DFT results

ZB gallium arsenide, substitutional F impurity at the As site (F<sub>As</sub>), charge 0, atom: As with 4 Ga at 2.47 to 2.50 Å, 3.9 Å from the defect by r2SCAN ΔSCF (remark: such values missed their lab check; one k-point can split like atoms by about 0.3 eV) -> As 3d core-level shift relative to the perfect crystal 0.10 eV, initial-state As 3d binding-energy shift with respect to the pristine crystal 0.14 eV, final-state contribution to the As 3d core-level shift relative to the perfect crystal -0.04 eV